Simulation summary

- AgCuInGaTe4 (space group I-4, No. 82): r2SCAN+rVV10 rms thermal displacement of Ga atoms parallel to c at 298 K 0.113 Å, r.m.s. amplitude of thermal vibration of Ga transverse to the c-axis at T = 298 K 0.120 Å, rms thermal displacement of Te atoms parallel to c at 298 K 0.119 Å, r.m.s. amplitude of thermal vibration of Te transverse to the c-axis at T = 298 K 0.116 Å